formula; case; method; remark; result
model 4 of the SiO2/Si(001) interface; "Si dangling bond (backed by three Si, a model of the Pb1 centre) (charge 0; spin moment 1 μB; 0.8 Å into the Si from the interface; nearest its centre are Si at 0.0 Å, Si at 2.4 Å and Si at 2.4 Å) in a stack"; PBEsol on HSE06 geometries; "atoms' shifts narrowly missed their lab check; one small model of the interface"; "defect-induced Si 2p BE shift in the initial-state approximation (one atom, 0.0 Å from the defect center) 0.28 eV; initial-state Si 2p core-level shift (CLS) in binding energy due to the defect for a single atom at 2.4 Å from its centre (lower in value of 2 inequivalent sites there) 0.01 eV; defect-induced Si 2p core-level binding energy shift (initial-state approximation, mean of 2 atoms at 2.4 Å from the defect centre, higher-valued of 2 groups there) 0.09 eV; defect-induced initial-state O 1s binding-energy shift averaged over 2 atoms 3.3 Å from the defect center 0.02 eV; defect-induced O 1s BE shift in the initial-state approximation (one atom, 3.4 Å from the defect center) 0.05 eV; defect-induced Si 2p BE shift in the initial-state approximation (one atom, 3.6 Å from the defect center) 0.06 eV"
HfSiO4-covered Si(001); "Si dangling bond (backed by three Si) (charge -1; 0.2 Å into the Si from the interface; nearest its centre are Si at 0.0 Å, Si at 2.4 Å and Si at 2.4 Å) in a stack"; PBEsol on HSE06 geometries; "atoms' shifts narrowly missed their lab check; one small model of the interface"; "defect-induced Si 2p BE shift in the initial-state approximation (one atom, 4.0 Å from the defect center) -0.31 eV; defect-induced initial-state Si 2p binding-energy shift averaged over 2 atoms 4.1 Å from the defect center -0.30 eV; defect-induced O 1s BE shift in the initial-state approximation (one atom, 4.1 Å from the defect center) -0.29 eV; defect-induced Si 2p BE shift in the initial-state approximation (one atom, 4.2 Å from the defect center) -0.29 eV; defect-induced initial-state O 1s binding-energy shift averaged over 2 atoms 4.2 Å from the defect center -0.14 eV"
nitrided SiO2 on the polar faces of 4H-SiC; "O vacancy (charge +2; 0.9 Å into the amorphous SiO2 from the interface at the Si face (0001) of 4H-SiC; nearest its centre are Si at 2.0 Å, Si at 2.3 Å and O at 2.6 Å) in a stack"; PBEsol on HSE06 geometries; "atoms' shifts narrowly missed their lab check; one small model of the interface"; "defect-induced initial-state Si 2p binding-energy shift for one atom 3.5 Å from the defect center (2nd highest value among 3 site types at that distance) 0.90 eV; defect-induced initial-state Si 2p binding-energy shift for one atom 3.5 Å from the defect center (highest value among 3 site types at that distance) 1.13 eV; defect-induced initial-state Si 2p binding-energy shift averaged over 2 atoms 3.6 Å from the defect center 0.81 eV"